At the r²SCAN level, Cl on the Si site at the Si-terminated NiSi2(111)/Si-terminated 3C-SiC(111) coincidence interface (substituting on the most open Si site, one solute atom per 1.13 nm², matched at 9:13 surface cells, rotated by 13.9°, SiC strained by 2.9% and 2.9%) (remark: not checked against measurements; an idealized interface, with no sites tried inside the SiC) shows a segregation energy from a substitutional site in bulk NiSi2 (negative if bound) of -1.78 eV.
At the HSE06 level, Au on Si's site next to Ga on Si's site in diamond cubic Si [Fd-3m] (charge +1, spin 1/2, about Cs symmetry, nucleus: Au with 3 Si at 2.42 to 2.44 Å and 1 Ga at 2.64 Å, part of the defect, 2.42 Å from the atom with the most spin) (remark: transition-metal guests' couplings missed their lab check) shows a principal ¹⁹⁷Au hyperfine value (smallest in size) of -12.3 MHz, a principal ¹⁹⁷Au hyperfine value (middle in size) of -60.5 MHz, a principal ¹⁹⁷Au hyperfine value (largest in size) of -66.6 MHz and a core-polarization part of the isotropic ¹⁹⁷Au hyperfine coupling of -2.64 MHz.
At the LAK on r2SCAN geometries level, bulk InSb (F-43m) in which 6.25% of the indium sites are occupied by zinc (impurity density 9.0×10²⁰ cm⁻³) (periodic array of neutral dopants, at the undoped r2SCAN+rVV10 lattice, no spin-orbit coupling) (remark: not checked against measurements) shows a Fermi level below the valence band edge (undoped host with as many holes in jellium) of 0.303 eV.
According to r2SCAN+rVV10, the reaction HF(g) → HF(surface, split or whole) on rearranged form of α-cristobalite SiO2(101) with NH2, after adsorbing 0.6 HF per nm² (1.63 nm² cell) (remark: not checked against measurements; the surface is metastable, as it has a lower form) has a mean reaction energy (from zero up to this coverage) of -1.19 eV.
At the HSE06 on r2SCAN geometries level, an In atom (bonded to 6 O; 3.99 Å from the defect) at an O vacancy (charge 0; the missing O was bonded to 1 In and 3 Zn; nearest metals Zn at 1.9 Å, In at 2.2 Å, Zn at 2.3 Å, Zn at 2.3 Å and In at 3.3 Å) in non-crystalline In-Zn oxide of metal composition In:Zn = 2:1 (remark: such values missed their lab check, which had only other elements; a learned potential made the glass; includes a lasting rearrangement of the glass) shows a quadrupole coupling C_Q of ¹¹⁵In of 225 MHz.
At the HISS level, a near-interface V_O–H complex for a-Al2O3 on ZnO(11-20) (0.5 Å into the amorphous Al2O3 from interface 1) (remark: one site in one model; a lower structure may be missing; the passivant doesn't stay bonded at the defect; its depth differs with its charge; not checked against measurements) shows a binding energy (positive if bound) relative to a free H atom (Fermi level at the VBM of ZnO) of 5.22 eV and a binding energy (positive if bound) relative to a free H atom (Fermi level at mid-gap of ZnO) of 3.50 eV.
At the HSE06 on r2SCAN geometries level, InGaZnO4 (R3m) with Te on 11.1% of the In sites (1.4×10²¹ cm⁻³) (crystal with Ga and Zn in separate layers, periodic array of neutral dopants, at the undoped r2SCAN lattice, site symmetry m, no spin-orbit coupling) (remark: not checked against measurements; another form is close in energy, and other methods may prefer it) shows a Fermi level above the conduction band edge of 1.095 eV.
At the r²SCAN level, fluorine incorporated in place of oxygen in a low-density amorphous InGaZnO4 network (mass density 5.24 g/cm³) (at an O site originally bonded to Ga at 1.87 Å, In at 2.11 Å, In at 2.15 Å) (remark: a learned potential made the glass; not checked against measurements; one site in one model; it settled at another place or with other bonds) shows a Fermi level, counted upwards from the conduction band minimum, at which the ion takes two electrons and parts into a neutral O vacancy and a distant ion (charge +1) of 0.38 eV.
According to rev-vdW-DF2, outward diffusion of Cl at the Ti(0001) surface (1.9 Cl atoms/nm², from its most stable site 2.15 to 4.3 Å deep to that up to 2.15 Å deep) (remark: not checked against measurements; magnetic, but relaxed without spin; a whole plane shifted sideways, so it may depend on the slab's size; not the effective barrier, as the route passes a lower minimum that would trap the atom) has an energy of the saddle point relative to the starting site (without zero-point energy) of 1.61 eV.
According to rev-vdW-DF2, the reaction SiH3N(CH3)2* → SiH2N(CH3)2* + H* on Si-terminated TaSi2(10-12) precovered with 7.9 Cl per nm² (1.53 nm² cell) (remark: this method missed its lab check on clean surfaces' barriers; the layer has a lower arrangement that the search missed; the surface itself rearranges; the layer rearranges into a higher form than its reference, and a lower one may exist; may include a further rebuilding of the surface; any barrier to entering the layer is left out) has an energy of the transition state relative to the gas-phase reactant of -0.55 eV.
According to rev-vdW-DF2, the band of the rock of CH3 bonded to two Si (mixed with the umbrella of CH3 bonded to two Si; one mode per cell) at the reacting site after the step SiMe3(NMe2) → SiMe3* + NMe2* on Si3N4(0001) (β phase, clean surface) (1.5 nm² cell) (remark: such values missed their lab check in r2SCAN+rVV10; the product may have lower forms) has a harmonic wavenumber of 1119 cm-1.
According to LAK on r2SCAN geometries, a Ga atom (bonded to 4 O and 1 H; to 4 O without the defect; 1.86 Å from the defect) at interstitial H (charge -1; as H on metal; nearest metals In at 1.9 Å, Ga at 1.9 Å, Zn at 2.6 Å, Ga at 2.8 Å and Zn at 3.1 Å) in amorphous mixed oxide of indium, gallium and zinc in the atomic proportions 1:4:1 (remark: such values missed their lab check; a learned potential made the glass; usually not the lowest form at this charge; includes a lasting rearrangement of the glass; the sign means little, as η is near 1) has a quadrupole coupling C_Q of ⁷¹Ga of -12.6 MHz.
According to PBEsol, a Fe_i center in theta-aluminum(III) oxide (in the lowest form on its migration path) (remark: the supercell may bias an open shell's anisotropy; not checked against measurements) has a lowest principal value of the elastic dipole (positive if it expands the crystal) (charge +1, Fermi level at the valence band top) of 8.9 eV, a middle principal value of the elastic dipole (positive if it expands the crystal) (charge +1, Fermi level at the valence band top) of 15.5 eV and a highest principal value of the elastic dipole (positive if it expands the crystal) (charge +1, Fermi level at the valence band top) of 18.7 eV.
At the r2SCAN-D4/SMD//B3LYP-D4 level, the aqueous cleavage of the Si-O bond of SiF3-OSiH3 (a cluster model of SiO2) by NH2OH (by its O) (3 further explicit waters, etchant at 1 mol/L, associative path) (remark: this method missed its lab check) shows a Gibbs energy of the third intermediate relative to the separated reactants (adduct, 25 °C) of -15.5 kJ/mol, a Gibbs energy of the fourth intermediate relative to the separated reactants (adduct, 25 °C) of 5.1 kJ/mol, a Gibbs energy of the fifth intermediate relative to the separated reactants (adduct, 25 °C) of 4.5 kJ/mol, a Gibbs energy of the sixth transition state relative to the separated reactants (Si-O breaks, 25 °C) of 13.4 kJ/mol and a Gibbs energy of the product complex relative to the separated reactants (25 °C) of -14.0 kJ/mol.
At the HSE06 on r2SCAN geometries level, an O atom (neighbours Ga at 1.84 Å (which has 4 O), Ga at 1.92 Å (4 O), Zn at 1.98 Å (3 O); 2.45 Å from the defect) at an O vacancy holding one H (charge +1; as H on metal; the missing O was bonded to 1 Ga and 3 Zn; nearest metals Zn at 1.9 Å, Zn at 1.9 Å, Ga at 2.0 Å, Zn at 2.4 Å and Zn at 3.7 Å) in non-crystalline Ga-Zn oxide of metal composition Ga:Zn = 1:1 (remark: such values missed their lab check; a learned potential made the glass) shows a quadrupole coupling C_Q of ¹⁷O of 5.14 MHz and a field-gradient asymmetry η of 0.87.
At the PBEsol on r2SCAN geometries level, Fe in solid solution in trinickel silicide [No. 221] (rich limits set by the pure elements or spontaneous vacancies, ignoring other compounds) (remark: not checked against measurements) shows an equilibrium activation energy of diffusion as an interstitial, from its most stable site (Ni-rich) of 4.42 eV and an equilibrium activation energy of diffusion as an interstitial, from its most stable site (Si-rich) of 4.63 eV.